Calculated properties

| compound | symmetry | case | theory | result |
|---|---|---|---|---|
| Ba2NiRhSi2 | P-4m2 | - | r2SCAN+rVV10 | net magnetic moment 0.00 μB per atom |
| cristobalite-like GeSe2 | I-42d | As on Ge's site | HSE | zero phonon line (electron capture at charge +1) 1.23 eV; relaxation energy (electron capture at charge +1) 0.50 eV; mean phonon energy (electron capture at charge +1) 25 meV; lower bound on the Huang Rhys factor (electron capture at charge +1) 19.8; classical barrier to nonradiative capture (electron capture at charge +1) 0.26 eV; emission peak if radiative (electron capture at charge +1) 0.73 eV |